1. perovskite SrZrO₃:Ga,F (1 Ga_Zr + 1 F_O per 8 f.u.), lowest arrangement found, stress-free, space group P1, pseudocubic axes a ≤ b ≤ c: r2SCAN+rVV10 (remark: not checked against measurements; the cell is polar, so this may be a frozen ferroelectric's response; includes local shifts around the defects) ionic polarization P_ion (nominal charges) 1.5 μC cm⁻²
2. perovskite CaTiO3 with 1 Bi for Ca and 1 K for Ca in 8 formula units, lowest arrangement found, stress-free, space group Pmm2, pseudocubic axes a ≤ b ≤ c: r2SCAN+rVV10 (remark: not checked against measurements; the perovskite cell's tilts and polarity may come from its cation order; functionals give different space groups; the cell is polar, so this may be a frozen ferroelectric's response; includes local shifts around the defects) ionic polarization P_ion (nominal charges) 36.5 μC cm⁻²
3. anatase TiO2 with 1 Er for Ti and 1 F for O in 16 formula units, lowest arrangement found, stress-free, space group Pm, the ideal anatase cell's axes a ≤ b: r2SCAN+rVV10 (remark: not checked against measurements; functionals disagree on whether it's polar; the cell is polar, so this may be a frozen ferroelectric's response; includes local shifts around the defects) ionic polarization P_ion (nominal charges) 2.1 μC cm⁻²
4. rutile TiO2 with 2 Al for Ti and 1 Mo for Ti in 16 formula units, lowest arrangement found, stress-free, space group Cm, the ideal rutile cell's axes a ≤ b: DFT-PBEsol (remark: not checked against measurements; functionals disagree on whether it's polar; the cell is polar, so this may be a frozen ferroelectric's response; undoped rutile TiO2 comes out much too soft; includes local shifts around the defects) ionic polarization P_ion (nominal charges) 7.3 μC cm⁻²
5. PbTiO₃ perovskite, (111) film at -2% biaxial strain, space group P1, pseudocubic axes a ≤ b ≤ c: DFT-PBEsol (remark: not checked against measurements; functionals give different space groups; the cell is polar, so this may be a frozen ferroelectric's response) ionic polarization P_ion (nominal charges) 44.6 μC cm⁻²
6. Ruddlesden-Popper Sr4Ti3O10 with 2 Pb for Sr in 2 formula units, lowest arrangement found, stress-free, space group P-1, the ideal Ruddlesden-Popper cell's axes a ≤ b: DFT (LDA) (remark: not checked against measurements; functionals disagree on whether it's polar; includes local shifts around the defects) ionic polarization P_ion (nominal charges) 0.0 μC cm⁻²
7. perovskite-phase BaZrO₃ with 2 neodymium substituted for barium and 1 barium vacancy for every 8 formula units, lowest arrangement found, stress-free, space group Pmm2, pseudocubic axes a ≤ b ≤ c: DFT-PBEsol (remark: not checked against measurements; the cell is polar, so this may be a frozen ferroelectric's response; includes local shifts around the defects) ionic polarization P_ion (nominal charges) 16.4 μC cm⁻²
8. perovskite SrHfO₃ with 1 Bi and 1 Na both substituting for Sr per 8 formula units, lowest arrangement found, stress-free, space group P1, pseudocubic axes a ≤ b ≤ c: r2SCAN+rVV10 (remark: not checked against measurements; functionals give different space groups; the cell is polar, so this may be a frozen ferroelectric's response; includes local shifts around the defects) ionic polarization P_ion (nominal charges) 7.7 μC cm⁻²
9. perovskite-phase SrZrO₃ with 1 zirconium substituted for strontium and 1 strontium vacancy for every 8 formula units, lowest arrangement found, stress-free, space group Pmm2, pseudocubic axes a ≤ b ≤ c: DFT (LDA) (remark: not checked against measurements; the cell is polar, so this may be a frozen ferroelectric's response; includes local shifts around the defects) ionic polarization P_ion (nominal charges) 11.4 μC cm⁻²
10. perovskite BaTiO₃:Bi,Sc (4 Bi_Ba + 4 Sc_Ti per 8 f.u.), one quasi-random cell, stress-free, space group Cc, pseudocubic axes a ≤ b ≤ c: DFT-PBEsol (remark: not checked against measurements; the cell is polar, so this may be a frozen ferroelectric's response; includes local shifts around the defects) ionic polarization P_ion (nominal charges) 53.0 μC cm⁻²
11. perovskite BaTiO₃:Zn,La (1 Zn_Ti + 2 La_Ba per 8 f.u.), lowest arrangement found, stress-free, space group Cm, pseudocubic axes a ≤ b ≤ c: DFT (LDA) (remark: not checked against measurements; the cell is polar, so this may be a frozen ferroelectric's response; includes local shifts around the defects) ionic polarization P_ion (nominal charges) 16.9 μC cm⁻²
12. perovskite SrTiO3 with 2 Ba for Sr and 2 Zr for Ti in 8 formula units, one quasi-random cell, stress-free, space group Cc, pseudocubic axes a ≤ b ≤ c: DFT (LDA) (remark: not checked against measurements; the cell is polar, so this may be a frozen ferroelectric's response; omits the quantum motion that keeps real SrTiO3 non-polar; includes local shifts around the defects) ionic polarization P_ion (nominal charges) 16.7 μC cm⁻²
13. rutile TiO₂ with 1 Ti replaced by W and 2 O by N in a supercell of 16 formula units, lowest arrangement found, stress-free, space group Fmm2, the ideal rutile cell's axes a ≤ b: DFT-PBEsol (remark: not checked against measurements; the cell is polar, so this may be a frozen ferroelectric's response; undoped rutile TiO2 comes out much too soft; includes local shifts around the defects) ionic polarization P_ion (nominal charges) 19.4 μC cm⁻²
14. SrZrO₃ perovskite with combined La_Sr and K_Sr substitution (1 and 1 per 8 f.u.), lowest arrangement found, stress-free, space group Pm, pseudocubic axes a ≤ b ≤ c: DFT-PBEsol (remark: not checked against measurements; the cell is polar, so this may be a frozen ferroelectric's response; includes local shifts around the defects) ionic polarization P_ion (nominal charges) 5.1 μC cm⁻²